At the r²SCAN level, monoclinic K$_{3}$Na$_{2}$ReO$_{6}$ (C2/m) shows an electron density of states mass of 2.7 m_e, an effective density of conduction states at 300 K of 1.1e+20 per cm³, a distance to the next conduction band of 0.28 eV, a hole mass of 7.2 m_e, a hole density of states mass of 11 m_e and an effective density of valence states at 300 K of 8.6e+20 per cm³.
At the r2SCAN+rVV10 level, KCaYCl6 (P-31c) shows an electron density of states mass of 8.2 m_e, an effective density of conduction states at 300 K of 5.9e+20 per cm³, a distance to the next conduction band of 0.00 eV, a hole mass of 5.1 m_e, a hole density of states mass of 11 m_e and an effective density of valence states at 300 K of 9.4e+20 per cm³.
At the r2SCAN+U level, monoclinic lithium iron(III) phosphate shows an electron density of states mass of 29 m_e, an effective density of conduction states at 300 K of 4e+21 per cm³, a distance to the next conduction band of its spin of 0.00 eV, a hole mass of 5.6 m_e, a hole density of states mass of 4.5 m_e and an effective density of valence states at 300 K of 2.4e+20 per cm³.
According to r2SCAN+U, NaWF5 (C2/c) has an electron density of states mass of 17 m_e, an effective density of conduction states at 300 K of 1.7e+21 per cm³, a distance to the next conduction band of its spin of 0.95 eV, a hole density of states mass of 35 m_e, an effective density of valence states at 300 K of 5.1e+21 per cm³ and a distance to the next valence band of its spin of 0.29 eV.
According to r2SCAN+rVV10, triclinic Sb$_{8}$Se$_{9}$S$_{3}$ (P$\bar{1}$) has an electron density of states mass of 1.1 m_e, an effective density of conduction states at 300 K of 2.9e+19 per cm³, a distance to the next conduction band of 0.02 eV, a hole mass of 1.2 m_e, a hole density of states mass of 2.3 m_e and an effective density of valence states at 300 K of 8.8e+19 per cm³.
According to r2SCAN+rVV10, monoclinic K$_{2}$GeTe$_{4}$ (P2$_{1}$/c) has an electron density of states mass of 1.3 m_e, an effective density of conduction states at 300 K of 3.7e+19 per cm³, a distance to the next conduction band of 0.05 eV, a hole mass of 1.9 m_e, a hole density of states mass of 3.5 m_e and an effective density of valence states at 300 K of 1.6e+20 per cm³.
At the r2SCAN+U level, orthorhombic Mg$_{3}$FeO$_{4}$ (Fmmm) shows an electron density of states mass of 0.91 m_e, an effective density of conduction states at 300 K of 2.2e+19 per cm³, a distance to the next conduction band of its spin of 0.07 eV, a hole mass of 6.7 m_e, a hole density of states mass of 6.1 m_e and an effective density of valence states at 300 K of 3.8e+20 per cm³.
At the r2SCAN+U level, orthorhombic LiCd$_{2}$CrF$_{8}$ (Cmmm) shows an electron density of states mass of 1.3 m_e, an effective density of conduction states at 300 K of 3.6e+19 per cm³, a distance to the next conduction band of its spin of 0.49 eV, a distance to the conduction bottom of the other spin of 0.23 eV, a hole mass of 12 m_e and a hole density of states mass of 7.1 m_e.
According to r2SCAN+rVV10, rhombohedral Ti$_{3}$TeS$_{8}$ (R$\bar{3}$m) has an electron density of states mass of 1.3 m_e, an effective density of conduction states at 300 K of 3.7e+19 per cm³, a distance to the next conduction band of 0.00 eV, a hole mass of 1.2 m_e, a hole density of states mass of 6.3 m_e and an effective density of valence states at 300 K of 3.9e+20 per cm³.
At the r²SCAN level, triclinic Gd$_{4}$Al$_{4}$O$_{11}$ (P1) shows an electron density of states mass of 28 m_e, an effective density of conduction states at 300 K of 3.7e+21 per cm³, a distance to the next conduction band of its spin of 0.01 eV, a hole mass of 1.0 m_e, a hole density of states mass of 1.5 m_e and an effective density of valence states at 300 K of 4.5e+19 per cm³.
At the r2SCAN+U+rVV10 level, trigonal vanadium(II) bromide (P$\bar{3}$m1) shows an electron density of states mass of 8.7 m_e, an effective density of conduction states at 300 K of 6.5e+20 per cm³, a distance to the next conduction band of its spin of 0.00 eV, a hole mass of 9.3 m_e, a hole density of states mass of 13 m_e and an effective density of valence states at 300 K of 1.2e+21 per cm³.
According to r2SCAN+rVV10, rhombohedral Cs$_{3}$NaNp$_{3}$S$_{8}$ (R$\bar{3}$m) has an electron density of states mass of 5.7 m_e, an effective density of conduction states at 300 K of 3.4e+20 per cm³, a distance to the next conduction band of its spin of 0.00 eV, a distance to the conduction bottom of the other spin of 0.12 eV, a hole mass of 4.3 m_e and a hole density of states mass of 3.7 m_e.
According to r²SCAN, monoclinic gallium tantalate (C2/m) has an electron density of states mass of 4.8 m_e, an effective density of conduction states at 300 K of 2.6e+20 per cm³, a distance to the next conduction band of 0.31 eV, a hole mass of 3.6 m_e, a hole density of states mass of 11 m_e and an effective density of valence states at 300 K of 8.8e+20 per cm³.
According to r2SCAN+U, monoclinic AgTi(SO$_{4}$)$_{2}$ (C2/m) has an electron density of states mass of 16 m_e, an effective density of conduction states at 300 K of 1.7e+21 per cm³, a distance to the next conduction band of its spin of 0.00 eV, a hole mass of 36 m_e, a hole density of states mass of 17 m_e and an effective density of valence states at 300 K of 1.8e+21 per cm³.
According to r2SCAN+rVV10, K2AlP2S7 (C2/m) has an electron density of states mass of 2.4 m_e, an effective density of conduction states at 300 K of 9.6e+19 per cm³, a distance to the next conduction band of 0.50 eV, a hole mass of 1.4 m_e, a hole density of states mass of 2.9 m_e and an effective density of valence states at 300 K of 1.3e+20 per cm³.
At the r2SCAN+rVV10 level, triclinic C$_{8}$H$_{8}$Cl$_{2}$CuNO$_{2}$ (P$\bar{1}$) shows an electron density of states mass of 8.0 m_e, an effective density of conduction states at 300 K of 5.6e+20 per cm³, a distance to the next conduction band of 0.01 eV, a hole density of states mass of 19 m_e, an effective density of valence states at 300 K of 2.1e+21 per cm³ and a distance to the next valence band of 0.19 eV.